r2SCAN predicts that Ca₂NiPt₃As₄ [P-4m2] has an interband ε2 (3 eV) of 8.8 and an interband ε2 (5 eV) of 7.1.
r²SCAN + spin-orbit coupling predicts that C₃H₉Al₃NO₁₄P₃ [Cc] has a valence spin splitting of 0.00 meV and a conduction spin splitting of 0.00 meV.
r²SCAN+rVV10 gives TlInAl₂Br₈ [R-3] an electrons per atom (filled shells, Al 3p) of 1.6, an electrons per atom (filled shells, Br 4p) of 5.4 and a band centre from the valence band top (filled shells, Br 4p) of -2.09 eV.
r²SCAN+rVV10 predicts that Cs₃AgMg₂Br₈ [P-3m1] has a distance to the next valence band of 0.00 eV.